First-principles data

formula; system; method; remark; smallest-magnitude principal value of the ²⁷Al hyperfine tensor [MHz]; ²⁷Al principal hyperfine constant A_ii (middle in magnitude) [MHz]; aluminum-27 A-tensor principal value with the largest magnitude [MHz]
w-aluminum nitride; Hf_Al–Ca_Al pair, charge -1, spin 1/2, about C1 symmetry, nucleus: Al with 4 N at 1.84 to 1.93 Å, 3.07 Å from the atom with the most spin; DFT-HSE06; the isotropic part lacks core polarization; 8.32; -11.0; -11.1